## rhodium (Fm-3m, cubic), W randomly substituted for Rh, 12.0 for every 100 atomic sites of the perfect crystal
PBEsol results
shortest distance from W to the nearest W: 2.66 Å
shortest distance from W to the nearest Rh: 2.56 Å
shortest distance from Rh to the nearest Rh: 2.61 Å